{"formula": "V_N–H pair near the Si3N4/GaN heterointerface on the polar faces", "case": "amorphous Si3N4 on GaN(0001) (Ga face), interface no. 1, 5.1 Å from the interface into the Si3N4", "xc": "HSE06 hybrid DFT", "remark": "one site in one model; shallow levels aren't counted; the passivant doesn't stay bonded at the defect; includes a wider rearrangement of the stack; its rebonding leaves an atom further out short of a bond; its depth differs with its charge", "energetically favoured charge state with EF at the top of the GaN valence band [e]": 2, "thermodynamically stable charge state at EF = E_CBM in GaN [e]": 0.00}
{"formula": "an N vacancy with added H near the interface of Al2O3 on GaN(0001)", "case": "4.1 Å into the GaN from interface 1, the Ga face, (0001), of GaN against Al2O3", "xc": "HSE06 hybrid DFT", "remark": "one site in one model; shallow levels aren't counted; the passivant doesn't stay bonded at the defect", "energetically favoured charge state with EF at the top of the GaN valence band [e]": 2, "thermodynamically stable charge state at EF = E_CBM in GaN [e]": 0.00}
{"formula": "O on N's site with added H near the interface of pseudomorphic Al0.25Ga0.75N on GaN(0001)", "case": "4.2 Å deep in GaN, interface 1, Ga-face (0001) GaN/Al0.25Ga0.75N", "xc": "HSE06 hybrid DFT", "remark": "one site in one model; shallow levels aren't counted; the passivant doesn't stay bonded at the defect", "energetically favoured charge state with EF at the top of the GaN valence band [e]": 2, "thermodynamically stable charge state at EF = E_CBM in GaN [e]": 0.00}
{"formula": "an N vacancy near the interface of HfO2 on GaN(0001)", "case": "0.9 Å into the GaN from interface 2, the N face, (000-1), of GaN against HfO2, at a site bonded to 3 Ga + 1 Hf", "xc": "TASK", "remark": "one site in one model; shallow levels aren't counted; the defect moves or rebonds away from this site; includes a wider rearrangement of the stack", "energetically favoured charge state with EF at the top of the GaN valence band [e]": 3, "thermodynamically stable charge state at EF = E_CBM in GaN [e]": -1}
{"formula": "•N≡Ga3 dangling bond with an added F, near the interface of SiO2 on polar-face GaN", "case": "1.1 Å deep in GaN, interface 2, N-face (000-1) GaN/SiO2", "xc": "HSE06 hybrid DFT", "remark": "one site in one model; shallow levels aren't counted; a lower structure may be missing; the passivant doesn't stay bonded at the defect; the defect moves or rebonds away from this site", "energetically favoured charge state with EF at the top of the GaN valence band [e]": 0.00, "thermodynamically stable charge state at EF = E_CBM in GaN [e]": -2}
{"formula": "Ga vacancy near the pseudomorphic Al0.5Ga0.5N/GaN(0001) interface", "case": "in Al0.5Ga0.5N, 3.5 Å from interface 2 (GaN (000-1), N face, against Al0.5Ga0.5N), 4 N neighbours", "xc": "TASK", "remark": "one site in one model; shallow levels aren't counted", "energetically favoured charge state with EF at the top of the GaN valence band [e]": 0.00, "thermodynamically stable charge state at EF = E_CBM in GaN [e]": -3}